Calculated properties

We ran DFT-PBE on Zr₃N₂ (R-3c, no. 167) and found that its density of electronic states g(E) within roughly 0.2 eV on either side of the Fermi level is 0.415 states/eV per atom.
We ran DFT (LDA) on MgAl₂ (11-20) (P-3m1, no. 164) (4.4 Å film) (remark: doubtful) and found that its density of electronic states g(E) within roughly 0.2 eV on either side of the Fermi level is 0.514 states/eV per atom.
We ran DFT (r2SCAN) on TaW₂Ge₂Si₄ (010) (Cm, no. 8) (6.9 Å film) and found that its density of electronic states g(E) within roughly 0.2 eV on either side of the Fermi level is 0.629 states/eV per atom.
When Co₂NiSi₆ (100) (Immm, no. 71) (7.5 Å film) is calculated with DFT-PBE, the density of electronic states g(E) within roughly 0.2 eV on either side of the Fermi level is 0.518 states/eV per atom.
When a freestanding sheet of 2H-LaBr₂ (1 layer) is calculated with PBE+D3(BJ), the density of electronic states g(E) within roughly 0.2 eV on either side of the Fermi level is 1.460 states/eV per atom.
We ran DFT (r2SCAN) on TiNbRu2 (P4/mmm) and found that its density of electronic states g(E) within roughly 0.2 eV on either side of the Fermi level is 0.730 states/eV per atom and its average Fermi velocity is 3.530 10⁵ m/s.
When tetragonal HfH₂ is calculated with DFT (r2SCAN), the density of electronic states g(E) within roughly 0.2 eV on either side of the Fermi level is 0.154 states/eV per atom.
We ran DFT (LDA) on TiNbMo₂ (010) (Imm2, no. 44) (4.4 Å film) and found that its density of electronic states g(E) within roughly 0.2 eV on either side of the Fermi level is 1.263 states/eV per atom.
When CaSiTe3 (R3m) is calculated with LDA (VWN), the density of electronic states g(E) within roughly 0.2 eV on either side of the Fermi level is 0.715 states/eV per atom.
When fcc Rh (110) (4.0 Å film) is calculated with DFT (LDA), the density of electronic states g(E) within roughly 0.2 eV on either side of the Fermi level is 2.124 states/eV per atom.
When RuNiGe₂ (P2₁/m, no. 11) is calculated with DFT-PBEsol, the density of electronic states g(E) within roughly 0.2 eV on either side of the Fermi level is 0.420 states/eV per atom.
We ran DFT-PBE on Hf₂TiMoC₄ (010) (C2/m, no. 12) (6.3 Å film) and found that its density of electronic states g(E) within roughly 0.2 eV on either side of the Fermi level is 0.396 states/eV per atom.
When α-AuSe (C2/m) is calculated with PBE+D3, the density of electronic states g(E) within roughly 0.2 eV on either side of the Fermi level is 0.186 states/eV per atom.
We ran r²SCAN+D3(BJ)-ATM on a freestanding sheet of 2H-TaS₂ (P6₃/mmc, no. 194) (2 layers) and found that its density of electronic states g(E) within roughly 0.2 eV on either side of the Fermi level is 0.727 states/eV per atom.
When the (110) surface of Sr2SnBiP2 (P4mm) (12.6 Å film) is calculated with DFT (r2SCAN), the density of electronic states g(E) within roughly 0.2 eV on either side of the Fermi level is 0.282 states/eV per atom.
When tetragonal LaC₂ (110) (I4/mmm, no. 139) (11.0 Å film) is calculated with DFT (r2SCAN), the density of electronic states g(E) within roughly 0.2 eV on either side of the Fermi level is 0.362 states/eV per atom.